Computed values

* PtSr$_2$I(100) slab (space group P2$_1$/m, #11), 12.3 Å thick film: r²SCAN+SOC (remark: doubtful: it includes the strain energy of another functional's geometry) surface energy 0.32 J/m2
* Sr2ZnPBi (space group P21/m), (010) surface, 6.7 Å film: SevenNet-0+D3(BJ) (machine-learned potential) surface energy 0.83 J/m2
* Ga$_5$Rh$_2$(001) slab (space group C2/c, #15), 7.1 Å thick film: HSE06 (remark: doubtful: it includes the strain energy of another functional's geometry) surface energy 1.05 J/m2
* Al$_3$Ag$_4$(11$\bar{2}$0) slab (space group R3m, #160), 5.8 Å thick film: LDA (remark: doubtful: it includes the strain energy of another functional's geometry) surface energy 1.29 J/m2
* AgSn4 (space group P4/nbm), (101) surface, 8.8 Å film: HSE06 (remark: doubtful: it includes the strain energy of another functional's geometry) surface energy 0.42 J/m2
* Ni2CuIn2 (space group P-3m1), (10-10) surface, 14.3 Å film: SevenNet-0 (machine-learned potential) surface energy 1.35 J/m2
* U$_2$SbN$_2$(100) slab (space group I4/mmm, #139), 7.6 Å thick film: PBEsol+D3(BJ)-ATM surface energy 1.95 J/m2
* Mg5Pt3 (space group I4/mcm), (101) surface, 9.4 Å film: LDA (remark: doubtful: it includes the strain energy of another functional's geometry) surface energy 1.36 J/m2